Simulation summary

When SiH2Cl2* dissociation to SiHCl2* + H* over Si-precovered, Si-terminated tetragonal WSi2(112) (14.5 adatoms/nm²) (A = 1.24 nm²) is calculated with harmonic transition-state theory on optB88-vdW//rev-vdW-DF2 (remark: the same calculation in rev-vdW-DF2 missed its lab check on clean surfaces' barriers; the surface itself rearranges; the layer rearranges into a lower form than its reference; an adsorbed state may be short-lived; the search may have missed a lower arrangement of the layer), the lg(k_fwd/s⁻¹) at 200 °C is 8.5, the lg(k_fwd/s⁻¹) at 300 °C is 9.1 and the lg(k_fwd/s⁻¹) at 400 °C is 9.4.

When the reaction O-H* + Fe(iPr-amd)2 → O-Fe(iPr-amd)* + HiPr-amd (first ligand exchange; iPr-amd = N,N'-diisopropylacetamidinato) on α-cristobalite SiO2(101) with 4.9 single silanols per nm² (1.63 nm² cell) is calculated with r2SCAN+rVV10, the Bader charge on the reacting O atom in the transition state is -1.51 e, the Bader charge on the reacting H atom in the transition state is 0.62 e and the Bader charge on the reacting Fe atom in the transition state is 1.31 e.

When tetragonal SnO2 (P42/mnm) doped with 5.7×10²⁰ cm⁻³ Pb (2.08% of the Sn sites) (neutral dopants in a periodic supercell, undoped r2SCAN lattice parameters, without SOC) is calculated with r2SCAN (remark: the same calculation in HSE06 missed its lab check), the calculated E_g(doped) − E_g(undoped), taken between host-like band edges is -0.061 eV.

When a Zr_Hf-Zr_Hf pair in ferroelectric orthorhombic HfO2 (charge -1, spin 1/2, about C1 symmetry, nucleus: Zr with 7 O at 2.08 to 2.40 Å, part of the defect, 3.23 Å from the atom with the most spin) is calculated with HSE06 (remark: hardly checked against measurements for such a metal; the electron may be partly the host's own; the orbital term is left out, and may be large; the isotropic part lacks core polarization), the Zr-91 spin-dipolar hyperfine constant A_dip (A∥ = A_iso + 2A_dip) is -8.91 MHz.

When the gas-phase protolysis WCl2I3 + HI → WClI4 + HCl is calculated with r2SCAN-D4//ωB97X-D3(BJ) (remark: the same calculation in ωB97M-V missed its lab check on transition metals' reaction enthalpies; strong spin-orbit coupling is left out), the Δ_rH(298 K) is 8.4 kJ/mol.

We ran HSE06 on r2SCAN+rVV10 geometries on cation-codoped polar orthorhombic Hf0.5Zr0.5O2 containing Sc (6.25% of cation sites) and W (3.12% of cation sites) (no applied stress, one quasirandom Zr15Hf14Sc2WO64 supercell, single-domain homogeneous reversal, Pbcm-mediated, O crossing from one side of the cation planes to the other) and found that its calculated bandgap (at the transition state) is 3.9 eV.

We ran TASK on a regular Si atom (as a self-trapping site) near the interface of HfO2/SiO2 on Si(110) (0.2 Å deep in a-HfO2, measured from interface 3, the 2nd SiO2/HfO2 interface, 4-fold O-coordinated site) (remark: one site in one model; shallow levels aren't counted) and found that its q for all E_F within the Si band gap is 0.00 e.

When the reaction O-H* + (O)2BCl* → (O)3B* + HCl (later ligand exchange; following O-H* + BCl3 → O-BCl2* + HCl and then O-H* + O-BCl2* → (O)2BCl* + HCl; the grafted B is bonded to two O and one OH of the surface) on hydroxylated α-Al2O3(0001), with 15.3 bridging OH per nm² (1.37 nm² cell) is calculated with transition-state theory on rev-vdW-DF2//r2SCAN+rVV10 (remark: r2SCAN+rVV10 missed its lab check on barriers; the products lie above the transition state), the log10 k (k in s⁻¹) at 100 °C is 10.8, the log10 k (k in s⁻¹) at 200 °C is 11.2, the log10 k (k in s⁻¹) at 300 °C is 11.5 and the log10 k (k in s⁻¹) at 400 °C is 11.7.